Simulation summary

compound & space group & system & observed & functional & remark & result \\
\hline
Sr2LaAlO5 & Fmmm & - & - & HSE06 & - & enthalpy of formation -3.12 eV/atom \\
SrY3Si8CN13 & P3, #143 & - & - & r²SCAN & - & K0 180 GPa \\
(110)-oriented Li4RhH4 surface & I4/m, #87 & - & - & r²SCAN & - & surface energy σ 0.57 J m⁻² \\
Tl7HgRu8O28 & R-3m, #166 & - & - & r²SCAN & - & mass per unit volume 8.97 g/cm3; formation energy with respect to competing phases 0 meV/atom; cohesive energy of the solid 4.32 eV/atom \\
beta-Cu3Fe4V6O24 & - & - & - & r2SCAN+U & - & highest magnetic moment on any atom 3.92 μ_B; μ0M 0.00 T; energy change from FM to the most stable non-FM ordering -11 meV per magnetic atom \\
chromium(III) vanadate & Imma, #74 & - & CrVO4 (CrVO4-type, Cmcm): bulk modulus = 63 GPa & r2SCAN+U & - & K0 150 GPa \\
Co2As2O5 & C2 & - & - & r2SCAN+U & - & atomic volume 18.2 A^3/atom \\
LaC7 & C2/m & - & - & r2SCAN+D4 & - & enthalpy of formation -0.13 eV/atom \\
(102)-oriented TaWSi4 surface & P4/mmm, #123 & - & - & r²SCAN & - & surface energy σ 2.34 J m⁻² \\
(302)-oriented CsThCuPo3 surface & Pnma, #62 & - & - & r2SCAN+rVV10 & - & surface energy σ 0.31 J m⁻² \\
Li5ZnNbN4 & Pmmn, #59 & - & - & r²SCAN & - & net magnetization 0.00 Bohr magnetons per atom \\
Cu2B2O5 & P-1, #2 & - & - & HSE06 & - & theoretical band gap 3.79 eV \\
K2MgSiS4 & P42/mcm & - & - & r2SCAN+rVV10 & - & atomic volume 23.0 A^3/atom \\
Na2Zn11S12 & P4_2/nmc, #137 & - & - & r2SCAN+rVV10 & - & enthalpy of formation -1.00 eV/atom \\
PtGeTe & P213 & - & - & r²SCAN & - & modulus of elasticity in shear 74.2 GPa; Young's modulus E 185 GPa \\
Fe2W2MoO12 & C2/c & - & - & r2SCAN+U & - & atomic volume 17.6 A^3/atom \\
Na2Si2O5 & I-4 & - & Na2Si2O5 (amorphous): shear modulus = 22.9 GPa, Young's modulus = 60.3 GPa & r²SCAN & - & modulus of elasticity in shear 25 GPa; Young's modulus E 61 GPa \\
Ag2Al2Te3Se & C2 & - & - & r²SCAN & - & high-frequency dielectric constant ε∞ (r2SCAN) 7.27 \\
In7As5Te3 & R3m, #160 & - & - & HSE06 & - & theoretical direct band gap 0.82 eV; theoretical electronic band gap Eg with SOC included 0.63 eV \\
CsLiZn12Al2 & Amm2 & - & - & r2SCAN+rVV10, for its lowest face & - & surface energy 0.31 J m⁻²; WF 1.83 eV \\
(0001)-oriented TlLaS2 surface & R-3m, #166 & - & - & r2SCAN+rVV10 & may be polar & surface energy σ 0.86 J m⁻² \\
Hf2GeN4 & Fd-3m, #227 & - & - & r²SCAN & - & net magnetization 0.00 Bohr magnetons per atom \\
MnAg3In2 & P-3m1 & (0001) surface & - & r²SCAN & - & vacuum work function 3.86 eV \\
Si5As6O25 & P-1, #2 & - & - & r²SCAN & - & modulus of elasticity in shear 53 GPa; Young's modulus E 129 GPa \\